Simulation summary

formula; symmetry; functional; remark; result; measured
Pt2NiRu3; R3m; GGA-PBEsol; -; computed band-gap energy 0.00 eV; -
As2 S1 Se2; R-3m; vdW-DF-C09; -; computed band-gap energy 0.49 eV; As2 S1 Se2 (amorphous): optical gap = 1.62 eV (298 K, photon energy where absorption coefficient is about 8 cm-1, optical transmission)
Nb-Rh compound NbRh2; Fd-3m; PET-OMat-S (machine-learned potential); without LO-TO splitting; top zone-centre optical mode 347 cm-1; -
HfZr2TiN4 (hafnium zirconium titanium nitride); C2; r²SCAN+SOC; doubtful: it includes the strain energy of another functional's geometry; E − E(Pmmm ordering) -6.980 meV per atom; -